Simulation summary

At the r2SCAN+rVV10 level, a Pca2_1 Hf0.5Zr0.5O2 (101) slab in vacuum (8 cation layers) (c as the polar axis, Hf and Zr alternating plane by plane, 1 by 2 supercell of area 74 Å² with 1 O²⁻ shifted to its positive face from its negative face) (remark: not checked against measurements) shows a mean nearest-neighbor cation–anion distance in cation layer 7 from the polarization's positive face of 2.123 angstrom and a mean nearest-neighbor cation–anion distance in cation layer 8 from the polarization's positive face of 2.067 angstrom.